According to PET-MAD-S 1.6 (machine-learned potential), Tl_Cd in Ag1 Cd1 Cu1 Ge1 Se4 in I-4 (1 out of 4) has a substitution energy of 1.12 eV.
According to DFT (PBEsol), Cr_Si (site 3 of 3) in 6H-silicon carbide (1 out of 24) has a substitution energy of 2.86 eV.
At the DFT-LDA level, Se_S (next to 2 Mo and 1 Zr) in Mo1 S8 W1 Zr2 in Pmm2 (1 out of 16) (remark: doubtful: it includes the strain energy of another functional's geometry) shows a substitution energy of 0.66 eV.
At the DFT-LDA level, Hg_Ga in wurtzite gallium arsenide in P6₃mc (1 out of 18) (remark: doubtful: it includes the strain energy of another functional's geometry) shows a substitution energy of 1.45 eV.
At the PET-MAD-S 1.6 (machine-learned potential) level, Ge_Al in purple plague (AuAl₂) (1 out of 16) shows a substitution energy of 0.79 eV.
According to rVV10, Bi_V in trivanadium tetrasulfide in P6₃/m (1 out of 12) (remark: doubtful: it includes the strain energy of another functional's geometry) has a substitution energy of 4.34 eV.
At the HSE06 hybrid DFT level, In_Al in Al2 B2 Ca1 O7 in R32 (1 out of 8) shows a substitution energy of 4.74 eV.
According to r2SCAN meta-GGA, Y_Sc (site 2 of 3) in N8 Sc6 Sn1 Zn1 in P-42m (1 out of 12) has a substitution energy of 0.51 eV.
At the MACE-MPA-0 (machine-learned potential) level, Cr_Mo (site 1 of 2) in Mo3 Ta1 W4 in Pmmm (1 out of 12) shows a substitution energy of 0.35 eV.
At the WC level, Sn substituting for Si in Bi2Si2O7 in C2/m (1 in 6) (remark: doubtful: it includes the strain energy of another functional's geometry) shows a substitution energy of 4.36 eV.
At the r2SCAN meta-GGA level, Hg_Al (site 1 of 2) in ordered In₀.₂₅Al₀.₇₅P in P-4m2 (1 out of 12) shows a substitution energy of 2.64 eV.
According to DFT (PBEsol), Mn_Si in chalcopyrite magnesium silicon arsenide (1 out of 8) has a substitution energy of 1.48 eV.
At the r2SCAN meta-GGA level, Sn_Al in Al2 C1 Ga1 in P6₃/mmc (1 out of 36) (remark: doubtful) shows a substitution energy of 1.84 eV.
At the HSE06 hybrid DFT level, Pb_Si in titanium disilicide in P3₂12 (1 out of 18) shows a substitution energy of 2.49 eV.
According to rVV10, Se_As in As2 Bi4 S3 in P-3m1 (1 out of 8) has a substitution energy of -0.59 eV.
At the r2SCAN meta-GGA level, Sn substituting for Al in TiCo2Al2 in I4/mmm (1 in 10) (remark: doubtful: it includes the strain energy of another functional's geometry) shows a substitution energy of 0.94 eV.
At the HSE06 hybrid DFT level, S_O (site 1 of 4) in B2 Cs1 O6 Ta1 in Pmn2₁ (1 out of 24) (remark: doubtful) shows a substitution energy of 3.28 eV.
According to r2SCAN meta-GGA, Te_As (site 4 of 4) in As2 Bi1 S4 in P1 (1 out of 8) has a substitution energy of 0.75 eV.
According to r2SCAN+rVV10, Mg_Si in epsilon-FeSi-type nickel monosilicide (1 out of 16) has a substitution energy of -0.84 eV.
According to SevenNet-0 (machine-learned potential), Ir_Si in disilicon dinitride oxide in Cmc2₁ (1 out of 24) has a substitution energy of 7.26 eV.
According to PET-OMat-S (machine-learned potential), W_V (site 2 of 4) in C8 Hf1 Ta3 V4 in Pm (1 out of 8) has a substitution energy of 1.01 eV.
At the HSE06 hybrid DFT level, Pb_Ag (4-fold site) in Ag6 Ge1 O8 S1 in I4₁/amd (1 out of 12) (remark: doubtful: it includes the strain energy of another functional's geometry) shows a substitution energy of -1.18 eV.
According to optB88-vdW, Sn substituting for Ge in Ag2CdGeS4 in Pmn21 (1 in 4) (remark: doubtful: it includes the strain energy of another functional's geometry) has a substitution energy of -0.01 eV.
At the optB86b-vdW level, H substituting for Li in ferroelectric LiNbO3 in R3c (1 in 14) (remark: doubtful: it includes the strain energy of another functional's geometry) shows a substitution energy of 2.51 eV.
According to PET-MAD-S 1.6+D3(BJ) (machine-learned potential), As_Bi (3-fold site) in At1 Bi1 in C2/m (1 out of 12) has a substitution energy of 0.18 eV.
At the r2SCAN+SOC level, As substituting for P (site 2 of 2) in B2PSb in R3m (1 in 18) (remark: doubtful: it includes the strain energy of another functional's geometry) shows a substitution energy of 0.36 eV.
At the MACE-MPA-0 (machine-learned potential) level, Ga_Fe in a sheet of Fe2 Ni1 Te2 (1 out of 8) shows a substitution energy of 0.04 eV.
According to mBEEF, Al substituting for Ge in BaSrPtGe in R3m (1 in 7) (remark: doubtful: it includes the strain energy of another functional's geometry) has a substitution energy of 0.42 eV.
According to r2SCAN meta-GGA, Na substituting for Ge in α-PbO2-type GeO2 in Pbcn (1 in 16) has a substitution energy of 7.31 eV.
According to PET-MAD-S 1.6 (machine-learned potential), Cl substituting for Se in Cd2SnS2Se in P3m1 (1 in 4) has a substitution energy of -0.75 eV.
At the DFT-LDA level, Si_In (site 2 of 3) in Al3 As1 In3 P5 in P1 (1 out of 6) (remark: doubtful: it includes the strain energy of another functional's geometry) shows a substitution energy of 0.93 eV.
At the r2SCAN meta-GGA level, N substituting for C (next to 4 Si) in GeSi2C2Sn in Pmm2 (1 in 8) shows a substitution energy of -0.35 eV.